{"formula": "Au4Pb2AsP2Sb", "sg": "Cm, No. 8", "xc": "PET-MAD-S 1.6 (machine-learned potential)", "remark": "doubtful: the cell and its end members may not have kept one structure", "enthalpy of mixing ΔH_mix from the Cm end members Au4Pb2P3Sb and Au4Pb2As3Sb [meV per atom]": -3.473}